{"compound": "CsCl-type thallium iodide", "space_group": "Pm3̄m", "method": "SCAN", "remark": "doubtful: it includes the strain energy of another functional's geometry", "formation energy [eV per atom]": -0.8, "experiment": "TlI (Cmcm): formation enthalpy -123.8 kJ/mol (298 K)"}
{"compound": "monoclinic TaMoS₄", "space_group": "Cm", "method": "PBE+D3(BJ)", "formation energy [eV per atom]": -1.1}
{"compound": "SnBiSbTe4", "space_group": "R3m", "method": "optB88-vdW", "formation energy [eV per atom]": -0.2}
{"compound": "Lu3Sc5Te", "space_group": "P-62m", "method": "LAK", "remark": "doubtful: it includes the strain energy of another functional's geometry", "formation energy [eV per atom]": -0.3}
{"compound": "Pb6TeS2Se3", "space_group": "Cm", "method": "PET-OMAD-S (machine-learned potential)", "formation energy [eV per atom]": -0.5}
{"compound": "orthorhombic PbGeSSe", "space_group": "Pmn2₁", "method": "PBE", "formation energy [eV per atom]": -0.4}
{"compound": "W2Se3S", "space_group": "Cm", "system": "sheet, 1 layer", "method": "LDA", "remark": "doubtful: it includes the strain energy of another functional's geometry", "formation energy [eV per atom]": -0.7}
{"compound": "PbGeCSi", "space_group": "P3m1", "method": "PET-OMat-S (machine-learned potential)", "formation energy [eV per atom]": 0.6}